First-principles data

| formula | space group | case | method | remark | m<sub>e</sub>* [mₑ] | measured |
|---|---|---|---|---|---|---|
| MnGeO<sub>2</sub> | Cmc2<sub>1</sub>, #36 | biaxial ε<sub>∥</sub> = -1%, (010) plane | r2SCAN+rVV10 | - | 0.57 | - |
| CdMg<sub>3</sub>S<sub>3</sub>Se | Amm2, #38 | - | LAK | - | 0.25 | - |
| Pb<sub>3</sub>Cd<sub>3</sub>SSe<sub>5</sub> | P3m1, #156 | - | PBEsol | doubtful: the gap is so narrow that the bands may be inverted | 0.19 | - |
| Cd<sub>2</sub>MgSSe<sub>2</sub> | P-3m1, #164 | - | r2SCAN | - | 0.24 | - |
| As<sub>4</sub>Se<sub>2</sub>S<sub>3</sub> | C2/c, #15 | uniaxial strain ∥ [100]: -3.6%, transverse dimensions constant | HSE06+D3(BJ) | - | 0.51 | - |
| Li<sub>2</sub>KICl<sub>2</sub> | I-42m, #121 | in the unit cell of Li<sub>2</sub>TlICl<sub>2</sub> | AM05 | - | 0.41 | - |
| 36H-SiC | P3m1 | -1.5% biaxial strain in the (0001) plane | r2SCAN+D3(BJ) | - | 0.52 | unstrained SiC (α, P63mc): electron mass = 0.6 m_e (averaged effective mass) |
| CaK<sub>2</sub>Se<sub>2</sub> | P-3m1, #164 | biaxial ε<sub>∥</sub> = +1.6%, (10-10) plane | PBEsol+D3(BJ) | - | 0.24 | - |
| BaSrBi<sub>4</sub>O<sub>12</sub> | C2/m, #12 | +1.6% (001) biaxial strain, out-of-plane dimension fixed | PBEsol | - | 0.40 | - |
| CH7N7O4 | Pc | at 2 GPa | r2SCAN+D3(BJ) | - | 4.38 | - |
| face-centered cubic argon | - | - | HSE06+D3 | - | 0.61 | electron mass = 0.5 m_e (solid, from Wannier series of Xe impurity, impurity exciton spectra) |
| LiCaLuF<sub>6</sub> | P3, #143 | uniaxial strain ε = +0.8% along [1-100] | r2SCAN | doubtful: the differences between the cells may be largely numerical noise or rounding | 0.58 | - |